Computed values

r2SCAN+rVV10 predicts that one He atom in GeSe in non-crystalline form (energetically preferred site in one glass model, centered 2.89 Å from the nearest atom of the unperturbed network, closest approach He–Se at 2.93 Å, guest at rest) (remark: a learned potential made the glass) has a He Bader charge of -0.03 e, a maximum atomic displacement of the glass of 0.06 Å and a host strain energy of 0.01 eV.
r2SCAN+rVV10 predicts that one He atom in SnO2 in non-crystalline form (at one cell's bottleneck, in a ring of 5 Sn and 5 O atoms, centred 1.83 Å from the nearest atom of the undisturbed glass, closest contact He to O 2.13 Å, at the transition state) (remark: a learned potential made the glass) has a He Bader charge of -0.04 e, a maximum atomic displacement of the glass of 0.34 Å and a host strain energy of 0.24 eV.